{"formula": "CoAuGeSi", "sg": "Pmn21", "xc": "GGA-PBEsol", "longest distance from Au to its first shell of neighbours [Å]": 2.881}
{"formula": "AuSn8Sb", "sg": "C222", "case": "+2.25% (001) biaxial strain", "xc": "r²SCAN", "longest distance from Au to its first shell of neighbours [Å]": 2.968, "strain normal to the (001) plane [%]": -2.233}
{"formula": "InAuO", "sg": "Cmme", "case": "-2% (100) biaxial strain", "xc": "GGA-PBEsol", "longest distance from Au to its first shell of neighbours [Å]": 2.011, "strain normal to the (100) plane [%]": 2.711}
{"formula": "Au7In3Sn2Bi3", "sg": "P3m1", "case": "-1.5% (0001) biaxial strain", "xc": "GGA-PBE", "remark": "doubtful", "longest distance from Au to its first shell of neighbours [Å]": 3.433}
{"formula": "Au3Ag3Sn2", "sg": "Amm2", "xc": "GGA-PBE", "longest distance from Au to its first shell of neighbours [Å]": 3.098}
{"formula": "Au3InBi", "sg": "P2/m", "case": "-1% (001) biaxial strain", "xc": "GGA-PBEsol", "longest distance from Au to its first shell of neighbours [Å]": 3.525, "strain normal to the (001) plane [%]": 1.375}
{"formula": "Mg4AuBi2Sb3", "sg": "Pm", "case": "uniaxial strain ε = +2.4% along [100]", "xc": "GGA-PBE", "longest distance from Au to its first shell of neighbours [Å]": 2.760, "mean transverse strain [%]": -0.642}
{"formula": "Au7Cu", "sg": "C2/m", "case": "+3% (100) biaxial strain", "xc": "GGA-PBEsol", "longest distance from Au to its first shell of neighbours [Å]": 3.027, "strain normal to the (100) plane [%]": -3.676}
{"formula": "Au3Cu5Sn8", "sg": "Pm", "case": "uniaxial strain ε = +1% along [001]", "xc": "GGA-PBEsol", "longest distance from Au to its first shell of neighbours [Å]": 2.897, "mean transverse strain [%]": -0.266}
{"formula": "CuFeCoAu", "sg": "Pmm2", "case": "-0.8% (001) biaxial strain", "xc": "GGA-PBE", "longest distance from Au to its first shell of neighbours [Å]": 3.088, "strain normal to the (001) plane [%]": 1.555}
{"formula": "ordered IrAuGa1.5Al1.5", "sg": "Pm", "case": "uniaxial strain ε = +0.8% along [001]", "xc": "DFT-LDA", "longest distance from Au to its first shell of neighbours [Å]": 3.159, "mean transverse strain [%]": -0.246}
{"formula": "LiAuO", "sg": "Fddd", "case": "uniaxial strain ε = -0.75% along [100]", "xc": "GGA-PBE", "longest distance from Au to its first shell of neighbours [Å]": 2.096, "mean transverse strain [%]": 0.397}
{"formula": "PdAuSn8", "sg": "C222", "case": "pressurized to 2 GPa", "xc": "GGA-PBE", "longest distance from Au to its first shell of neighbours [Å]": 2.914, "change in volume [%]": -3.356}
{"formula": "AuAg9In2", "sg": "Cmmm", "case": "-1.2% (001) biaxial strain", "xc": "GGA-PBE", "longest distance from Au to its first shell of neighbours [Å]": 2.959, "strain normal to the (001) plane [%]": 1.549}
{"formula": "AuAgGa4", "sg": "Pmn21", "case": "+0.8% (010) biaxial strain", "xc": "GGA-PBEsol", "longest distance from Au to its first shell of neighbours [Å]": 2.925, "strain normal to the (010) plane [%]": -0.774}
{"formula": "AuCuSn2", "sg": "Pmma", "case": "-1.5% uniaxial strain along [010]", "xc": "GGA-PBE", "longest distance from Au to its first shell of neighbours [Å]": 2.958, "mean transverse strain [%]": 0.536}
{"formula": "AuInCl4", "sg": "C2/m", "case": "pressurized to 0.5 GPa", "xc": "PBE+D3(BJ)", "longest distance from Au to its first shell of neighbours [Å]": 2.673, "change in volume [%]": -3.153}
{"formula": "Pd2Au3Ag", "sg": "C2/m", "case": "+0.5% (001) biaxial strain", "xc": "r²SCAN", "longest distance from Au to its first shell of neighbours [Å]": 2.929, "strain normal to the (001) plane [%]": -0.507}
{"formula": "AuSn2Sb2", "sg": "Aea2", "case": "-2% (001) biaxial strain", "xc": "GGA-PBEsol", "longest distance from Au to its first shell of neighbours [Å]": 2.944, "strain normal to the (001) plane [%]": 2.523}
{"formula": "Au2In", "sg": "Amm2", "case": "+3% (001) biaxial strain", "xc": "GGA-PBE", "longest distance from Au to its first shell of neighbours [Å]": 3.447, "strain normal to the (001) plane [%]": -5.928}
{"formula": "AuCu5Sn4Bi2", "sg": "Cm", "case": "-1.5% (001) biaxial strain", "xc": "r²SCAN", "longest distance from Au to its first shell of neighbours [Å]": 3.011, "strain normal to the (001) plane [%]": 1.237}
{"formula": "Au2CuSn3", "sg": "C2/m", "case": "+0.5% (001) biaxial strain", "xc": "GGA-PBE", "longest distance from Au to its first shell of neighbours [Å]": 2.968, "strain normal to the (001) plane [%]": -0.555}
{"formula": "AgAuO", "sg": "Cmme", "case": "uniaxial strain ε = +1.6% along [100]", "xc": "GGA-PBEsol", "longest distance from Au to its first shell of neighbours [Å]": 1.996, "mean transverse strain [%]": -0.670}
{"formula": "AuCu3Sn4", "sg": "P2/m", "case": "+1.5% uniaxial strain along [100]", "xc": "GGA-PBEsol", "longest distance from Au to its first shell of neighbours [Å]": 2.812, "mean transverse strain [%]": -0.407}
{"formula": "CoAuSe4", "sg": "P21/c", "case": "-2% biaxial strain in the (001) plane", "xc": "GGA-PBE", "longest distance from Au to its first shell of neighbours [Å]": 2.915, "strain normal to the (001) plane [%]": 1.855}
{"formula": "AuAg2Cu2In7", "sg": "P2", "case": "-1% biaxial strain in the (001) plane", "xc": "r²SCAN", "longest distance from Au to its first shell of neighbours [Å]": 3.697, "strain normal to the (001) plane [%]": 1.204}
{"formula": "CoAuGe2", "sg": "Pmn21", "xc": "GGA-PBE", "longest distance from Au to its first shell of neighbours [Å]": 3.097}
{"formula": "AuIn4", "sg": "Ccce", "case": "-2% (010) biaxial strain", "xc": "r²SCAN", "longest distance from Au to its first shell of neighbours [Å]": 2.855, "strain normal to the (010) plane [%]": 2.756}
{"formula": "AuSbSSe", "sg": "Amm2", "case": "pressurized to 1 GPa", "xc": "GGA-PBEsol", "longest distance from Au to its first shell of neighbours [Å]": 2.686, "change in volume [%]": -1.392}
{"formula": "AuAg3", "sg": "Cmmm", "xc": "DFT-LDA", "longest distance from Au to its first shell of neighbours [Å]": 2.842}